Simulation summary

formula, functional, CBO (In₀.₇₅Ga₀.₂₅P relative to In₀.₄₃₇₅Ga₀.₅₆₂₅As) [eV], VBO (In₀.₄₃₇₅Ga₀.₅₆₂₅As relative to In₀.₇₅Ga₀.₂₅P) [eV], computed band gap E_g of In₀.₄₃₇₅Ga₀.₅₆₂₅As [eV], computed band gap E_g of In₀.₇₅Ga₀.₂₅P [eV]
In0.4375Ga0.5625As/In0.75Ga0.25P on InP(001), HSE06 with spin–orbit coupling, 0.343, 0.367, 0.627, 1.337